First-principles data

Formula	Symmetry	System	Functional	Remark	Result
a-InGaO (In:Ga = 2:1)	-	O atom (bonded to 1 In and 2 Ga; 3.87 Å from the defect) at interstitial H (charge -1; as a hydroxyl; nearest metals In at 2.5 Å, Ga at 2.5 Å, In at 2.6 Å, In at 2.6 Å and In at 2.9 Å)	LAK on r2SCAN geometries	such values missed their lab check; a learned potential made the glass; it may ionize in a larger cell; metals trap two of the electrons, and in HSE06 such forms are almost never as stable as charge +1; includes a lasting rearrangement of the glass	¹⁷O QCC (C_Q) 3.95 MHz
elementary step CH2C(CH)CH2* + * → CH2C(C)CH2* + H* on Ru(10-11)	-	-	harmonic transition-state theory on rev-vdW-DF2	this method missed its lab check on barriers	log₁₀ of the forward rate constant k_f (s⁻¹) at 200 °C 11.3; log₁₀ of the forward rate constant k_f (s⁻¹) at 300 °C 11.6; log₁₀ of the forward rate constant k_f (s⁻¹) at 400 °C 11.8; log10 of the backward rate constant in site⁻¹ s⁻¹ at 300 °C and unit coverages 5.9
clean Co(0001) surface	-	surface Co atom (bonded to 9 Co, and to O of the adsorbate; level with the adsorbate-free surface's top heavy atom; one of 3 alike) beside the adsorbed product of the step MoOCl4 → MoOCl3* + Cl*, adsorption density 1.19 nm⁻²	PBEsol ΔSCF on r2SCAN+rVV10 geometries	its lab check passed, but had no case like this; the product may have lower forms; about the mean of a spin-split line	Co 2p3/2 binding energy shift relative to the substrate peak -0.11 eV
180° domain wall on (010) in polar orthorhombic (Pca21) HfO2	-	with the tetragonal pattern reversed and the polar layers shifted by half a cell, at -1% biaxial strain across the polar axis	HSE06 on r2SCAN+rVV10 geometries	not checked against measurements	calculated band-gap energy (of a single domain, on the supercell's k-mesh) 6.1 eV; calculated band-gap energy (with the walls, on the supercell's k-mesh) 5.3 eV; upward shift of the valence band top from its single-domain position 0.56 eV; E_c − E_c(single domain) -0.30 eV
gas-phase dissociation TMDSO⁺ → CH3SiH(O)CH3 + SiHMe2⁺	-	parent molecule: 1,1,3,3-tetramethyldisiloxane	ωB97M-V//ωB97X-D3(BJ)	not checked against measurements	dissociation energy (T = 0 K) 2.96 eV
a-In–Ga–Zn–O with cation ratio In:Ga:Zn = 10:1:1	-	O atom (neighbours In at 2.03 Å (which has 4 O), In at 2.15 Å (5 O), In at 2.36 Å (6 O); 1.37 Å from the defect) at an O vacancy (charge +2; the missing O was bonded to 3 In; nearest metals In at 2.1 Å, In at 2.3 Å, In at 2.5 Å, In at 2.9 Å and In at 3.4 Å), 1 eV broadening applied, energy calibrant: measured ZnO peak	r2SCAN with half a core hole	such values missed their lab check; a learned potential made the glass	O K-edge absorption onset at a cross section of 0.25 Mb 530.50 eV; E_centroid (O K-edge XAS, 528–548 eV) 537.95 eV; E_peak (O K-edge XAS, peak 1 of 2) 533.3 eV; energy of the 2nd of 2 maxima in the oxygen K-edge X-ray absorption spectrum 546.3 eV
a-InGaO (In:Ga = 3:1)	-	O atom (bonded to 2 In and 1 Ga; 2.73 Å from the defect) at an O vacancy holding one H (charge -1; as H on metal; the missing O was bonded to 2 In and 2 Ga; nearest metals Ga at 2.0 Å, In at 2.2 Å, In at 2.4 Å, Ga at 2.5 Å and Ga at 3.3 Å)	r2SCAN	not checked against measurements; a learned potential made the glass; it may ionize in a larger cell; metals trap two of the electrons, and in HSE06 such forms are almost never as stable as charge +1; includes a lasting rearrangement of the glass; without the cell's charged background, about 0.2 eV higher per unit of positive charge; with the core hole its sign may differ	initial-state O 1s core-level shift (CLS) from the mean O binding energy in the defect-free film -0.30 eV; initial-state ΔBE(O 1s) vs. the same atom without the defect 0.27 eV
wurtzite Al0.75Sc0.25N with Si on 2.08% of the cation sites and C on 2.08% of the anion sites	-	stress-free, one quasi-random Al35Sc12SiCN47 cell	HSE06	not checked against measurements	cell length a 3.222 Å; lattice parameter c 4.992 Å
bare RuAl (110) substrate	-	surface Ru atom (bonded to 6 Al and 4 Ru, and to S of the adsorbate; 0.1 Å above the adsorbate-free surface's top heavy atom; one of 2 alike) beside intact adsorbed SO2, adsorption density 1.00 nm⁻²	RPBE ΔSCF on r2SCAN+rVV10 geometries	its lab check passed, but had no case like this	Ru 3d5/2 binding energy shift relative to the substrate peak 0.17 eV
a-In–Ga–Zn–O with cation ratio In:Ga:Zn = 2:1:3	-	Zn atom (bonded to 5 O; to 4 O without the defect; 2.99 Å from the defect) at an O vacancy holding one H (charge -1; as H on metal; the missing O was bonded to 2 In, 1 Ga and 1 Zn; nearest metals In at 2.1 Å, Zn at 2.1 Å, Ga at 2.1 Å, In at 2.2 Å and Zn at 3.3 Å)	r2SCAN	not checked against measurements; a learned potential made the glass; metals trap two of the electrons, and in HSE06 such forms are almost never as stable as charge +1; includes a lasting rearrangement of the glass; without the cell's charged background, about 0.2 eV higher per unit of positive charge; with the core hole its sign may differ	initial-state Zn 1s core-level shift (CLS) from the mean Zn binding energy in the defect-free film 0.14 eV; initial-state ΔBE(Zn 1s) vs. the same atom without the defect -0.09 eV
gas-phase reaction MoO2Br2 + Si(OSiH3)3 → MoOBr2 + Si(O)(OSiH3)3	-	second reactant: a molecular model of an E′ centre, which is a threefold Si with an unpaired electron; surface modeled: silica	ωB97X-D3(BJ)	-	d(Mo-O) for the reacting bond of reactant 1 1.66 Å; MBO(Mo–O) for the reacting bond in the first reactant 2.00; Hirshfeld charge of Mo in the first reactant 0.83 e
AlN	#186	H_i at a perfect screw dislocation on the basal plane, Burgers vector 1/3⟨11-20⟩, line along ⟨11-20⟩, core structure: shuffle set, in the middle of a six-membered ring, one defect per 12.4 Å of line	r2SCAN	-	nearest-neighbor distance of H at the dislocation core, charge state +1 1.02 Å; Löwdin charge on H at the dislocation core in charge state +1 0.27 e; distance from the dislocation core center to the most stable site, q = +1 1.7 Å; excess Voronoi cell volume in the defect-free core at its preferred segregation site (charge state +1) 1.8 %
beta-Si3N4	#176	(Al_Si + V_N) complex, lowest-energy structure taken separately for each charge	r2SCAN	the supercell may bias an open shell's anisotropy; not checked against measurements	lowest diagonal component of the elastic dipole tensor in its principal axes, for charge state -1 and a Fermi level at the valence band edge (positive if it swells the crystal) -4.5 eV; P_2 (principal elastic dipole components ordered P_1 ≤ P_2 ≤ P_3, positive = expansive), q = -1, E_F = E_VBM 4.3 eV; highest elastic dipole principal value for the defect with charge -1, Fermi level at the top of the valence band (expansion positive) 9.6 eV
gas-phase reaction SnH2(NH3) → SnH2 + NH3	-	-	PBE0-D3(BJ)	-	length of the Sn-N bond to the dissociating ligand before dissociation 2.390 Å; total WMBO to the leaving ligand 0.44; relaxed force constant of the dissociating bond 74 N/m; Bader charge of the leaving ligand in the reactant 0.11 e; bond snapping energy (electronic, unrelaxed fragments) 98 kJ mol⁻¹
CH3C(N)N adsorbed on Cu(111)	-	-	rev-vdW-DF2	this method missed its lab check	formation energy w.r.t. CH4(g) + NH3(g) + H2(g) 4.14 eV
7 at.% F-doped silica glass (SiOF) modeled as Si36F8O68	-	one Ar atom, most stable site in a single supercell, center 3.15 Å from the nearest unperturbed host atom, shortest guest–host distance d(Ar–F) = 3.17 Å, static	r2SCAN+rVV10	the glass is a bond-switching model	net Bader charge of the argon atom 0.00 e; maximum atomic displacement of the glass 0.04 Å; energy cost of deforming the glass 0.00 eV